[rev-vdW-DF2] ordered GaTe₀.₆₂₅Se₀.₂₅S₀.₁₂₅ (space group Pm, monoclinic): hole conductivity effective mass (directional harmonic mean) = 0.196 m_0, formation energy referenced to the Pm phases of Ga₈Te₅Se₃ and Ga₈Te₅S₃ = 1.729 meV/atom
[r²SCAN] K₃InBr₄ (space group I4/mmm, tetragonal): hole conductivity effective mass (directional harmonic mean) = 0.428 m_0
[rVV10] ordered SnS₀.₅Se₁.₅ (space group Cm, monoclinic): hole conductivity effective mass (directional harmonic mean) = 0.656 m_0, polycrystalline shear modulus in the Voigt-Reuss-Hill approximation = 17.46 GPa, polycrystalline Young's modulus (Hill) = 44.85 GPa, Voigt-Reuss-Hill Poisson ratio ν_VRH = 0.284
[PBEsol+D3(BJ)] Cs₃K₂RbS₆ (space group Imm2, orthorhombic): hole conductivity effective mass (directional harmonic mean) = 2.226 m_0, maximum phonon frequency at Γ (simulation cell) = 488.0 cm⁻¹, formation energy referenced to the Imm2 phases of CsRbS₂ and CsKS₂ = -0.511 meV/atom
[r²SCAN] BeTl₂SiTe₄ (space group I-42m, tetragonal): hole conductivity effective mass (directional harmonic mean) = 0.537 m_0
[GGA-PBEsol] MgHg2Zn2Te5 (space group I-4m2): hole conductivity effective mass (directional harmonic mean) = 0.106 m_0, polycrystalline shear modulus in the Voigt-Reuss-Hill approximation = 16.37 GPa, polycrystalline Young's modulus (Hill) = 43.65 GPa, C11 = 70.25 GPa, C12 = 23.51 GPa
[MS0] hafnium molybdate (space group P-3m1, trigonal): hole conductivity effective mass (directional harmonic mean) = 2.643 m_0
[LDA] SrH₂S₂ (space group P-3m1, trigonal), sheet, 1 layer: hole conductivity effective mass (directional harmonic mean) = 0.800 m_0
[rVV10] HfPt₃S₈ (space group C2/m, monoclinic), sheet, 2 layers (remark: doubtful): hole conductivity effective mass (directional harmonic mean) = 1.192 m_0
[LDA] CaHgI2 (space group R-3m): hole conductivity effective mass (directional harmonic mean) = 2.383 m_0
[rVV10] GaS (space group C2/m), sheet, 3 layers (remark: doubtful): hole conductivity effective mass (directional harmonic mean) = 4.150 m_0
[r²SCAN] MgTlO₆I (space group P312, trigonal) (remark: doubtful): hole conductivity effective mass (directional harmonic mean) = 3.644 m_0
[r2SCAN+D3(BJ)] BaMo₂F₈ (space group Immm, orthorhombic) (remark: not the ground state; doubtful): hole conductivity effective mass (directional harmonic mean) = 2.741 m_0
[r²SCAN] Cs₂CuAs (space group Cmcm, orthorhombic): hole conductivity effective mass (directional harmonic mean) = 1.110 m_0, polycrystalline shear modulus in the Voigt-Reuss-Hill approximation = 5.94 GPa, polycrystalline Young's modulus (Hill) = 16.09 GPa, Voigt-Reuss-Hill Poisson ratio ν_VRH = 0.354, longitudinal sound velocity vl (polycrystalline) = 2.344 km/s, isotropic aggregate VS = 1.114 km/s
[TM] CdAl₄Sb₂As₂Se (space group Pm, monoclinic): hole conductivity effective mass (directional harmonic mean) = 0.258 m_0, median optical transition energy E_med = 4.074 eV, formation energy referenced to the R3m phases of CdAl₄As₄Se and CdAl₄Sb₄Se = 21.87 meV/atom
[r²SCAN] Zn₆Te₅Se (space group I222, orthorhombic): hole conductivity effective mass (directional harmonic mean) = 0.336 m_0, median optical transition energy E_med = 4.008 eV, formation energy referenced to the P6422 phases of ZnTe and ZnSe = 10.09 meV/atom
[BEEF-vdW] Fr2PdBr6 (space group Fm-3m) (remark: doubtful): hole conductivity effective mass (directional harmonic mean) = 1.961 m_0
[HISS] In₃SeF₇ (space group P3m1, trigonal) (remark: doubtful): hole conductivity effective mass (directional harmonic mean) = 2.366 m_0
[LDA] Cs₄RbCuSb₂ (space group R-3m, rhombohedral): hole conductivity effective mass (directional harmonic mean) = 0.917 m_0
[GGA-PBEsol] ordered In₀.₅Al₀.₅S (space group Ima2, orthorhombic): hole conductivity effective mass (directional harmonic mean) = 0.499 m_0, polycrystalline shear modulus in the Voigt-Reuss-Hill approximation = 22.05 GPa, polycrystalline Young's modulus (Hill) = 54.78 GPa, Voigt-Reuss-Hill Poisson ratio ν_VRH = 0.242, longitudinal sound velocity vl (polycrystalline) = 4.178 km/s
[LDA] Cu₂ZnSiS₃Te (space group Cm, monoclinic): hole conductivity effective mass (directional harmonic mean) = 0.707 m_0
[GGA-PBEsol] InSbS (space group Cm, monoclinic): hole conductivity effective mass (directional harmonic mean) = 0.527 m_0
[r²SCAN] CsRhSeS (space group R3m, rhombohedral) (remark: doubtful): hole conductivity effective mass (directional harmonic mean) = 1.013 m_0
[GGA-PBEsol] ordered K₀.₅Na₀.₅Sr₀.₅Ca₀.₅Br₃ (space group R3, rhombohedral): hole conductivity effective mass (directional harmonic mean) = 1.097 m_0, polycrystalline shear modulus in the Voigt-Reuss-Hill approximation = 6.96 GPa, polycrystalline Young's modulus (Hill) = 18.75 GPa, C11 = 30.13 GPa, C12 = 17.42 GPa, C13 = 16.40 GPa